DFT results

4H-SiC (space group P6_3mc), Ti interstitial, 4H polytype, charge +3, spin 1/2, about Cs symmetry, nucleus: C with 4 Si at 1.77 to 1.90 Å, 3.96 Å from the atom with the most spin / PBEsol on HSE06 geometries (remark: a mean over unlike nuclei or directions) / A_iso(¹³C) 6.14 MHz / dipolar ¹³C hyperfine coupling constant T (A∥ = a_iso + 2T) 0.92 MHz / Voronoi spin population of the atom 0.005 electrons